{"compound": "Hg4S2SeTe", "space_group": "R3m", "method": "LDA", "remark": "without LO-TO splitting", "top optical phonon [cm⁻¹]": 276}